yttrium tungsten nitride (YWN3) (Cc)
functional: r2SCAN
volume per atom: 19.9 Å^3/atom